Ge2 Hf1(116) in I4₁/amd, no. 141; RPBE (remark: on (116), next to Ge and Hf); dissociative adsorption barrier of gas-phase H₂ (RPBE): 0.38 eV; RPBE energy barrier for H₂ dissociation from the molecularly adsorbed state: 0.60 eV; transition-state energy E_TS for dissociative adsorption of H₂ with the RPBE functional: 0.38 eV; RPBE energy of H₂ fragments coadsorbed on neighboring sites: 0.15 eV
Cu3As in I-43d, (100) surface; RPBE (remark: on (100), nearest to Cu); dissociative adsorption barrier of gas-phase H₂ (RPBE): 0.58 eV; transition-state energy E_TS for dissociative adsorption of H₂ with the RPBE functional: 0.58 eV; RPBE energy of H₂ fragments coadsorbed on neighboring sites: -0.24 eV
Y4Ga2O9 in P21/c, (20-1) surface; RPBE (remark: on (20−1), next to O and Y); dissociative adsorption barrier of gas-phase H₂ (RPBE): 0.21 eV; transition-state energy E_TS for dissociative adsorption of H₂ with the RPBE functional: 0.21 eV
ThCoGe2 in Cmcm, (131) surface; RPBE (remark: on (131), nearest to Co); dissociative adsorption barrier of gas-phase H₂ (RPBE): 0.12 eV
Ge2 S3 Sc5(110) in I4/mmm, no. 139; RPBE (remark: on (110), next to Ge and Sc); dissociative adsorption barrier of gas-phase H₂ (RPBE): 0.73 eV; RPBE energy barrier for H₂ dissociation from the molecularly adsorbed state: 0.80 eV; transition-state energy E_TS for dissociative adsorption of H₂ with the RPBE functional: 0.73 eV; RPBE energy of H₂ fragments coadsorbed on neighboring sites: 0.68 eV
As17 Nb24 S10(001) in Cm, no. 8; RPBE (remark: on (001), next to As and S); dissociative adsorption barrier of gas-phase H₂ (RPBE): 1.59 eV; transition-state energy E_TS for dissociative adsorption of H₂ with the RPBE functional: 1.59 eV; RPBE energy of H₂ fragments coadsorbed on neighboring sites: 0.88 eV
As6 Ge1 Si9 V8(001) in P4mm, no. 99; RPBE (remark: on the GeSiAs2 side of (001), next to V); dissociative adsorption barrier of gas-phase H₂ (RPBE): 0.74 eV; transition-state energy E_TS for dissociative adsorption of H₂ with the RPBE functional: 0.74 eV
La1 P1 Sr1 Te1(11-20) in R3m, no. 160; RPBE (remark: on (11−20), next to La and P); dissociative adsorption barrier of gas-phase H₂ (RPBE): 0.23 eV; transition-state energy E_TS for dissociative adsorption of H₂ with the RPBE functional: 0.23 eV
N9 Ti12 Zn8(0001) in P-3, no. 147; RPBE (remark: on (0001), next to Zn); dissociative adsorption barrier of gas-phase H₂ (RPBE): 1.68 eV; transition-state energy E_TS for dissociative adsorption of H₂ with the RPBE functional: 1.68 eV; RPBE energy of H₂ fragments coadsorbed on neighboring sites: 0.67 eV
Ga5 Os2 Si1(111) in Pnnm, no. 58; RPBE (remark: on (111), nearest to Os); dissociative adsorption barrier of gas-phase H₂ (RPBE): 0.04 eV
Co2 Ir3(0001) in P6₃/mmc, no. 194; RPBE (remark: on (0001), nearest to Ir); dissociative adsorption barrier of gas-phase H₂ (RPBE): 0.26 eV; transition-state energy E_TS for dissociative adsorption of H₂ with the RPBE functional: 0.26 eV
Ru1 Zn3(10-10) in P6₃/mmc, no. 194; RPBE (remark: on (10−10), nearest to Ru); dissociative adsorption barrier of gas-phase H₂ (RPBE): 0.49 eV; transition-state energy E_TS for dissociative adsorption of H₂ with the RPBE functional: 0.49 eV; RPBE energy of H₂ fragments coadsorbed on neighboring sites: -0.46 eV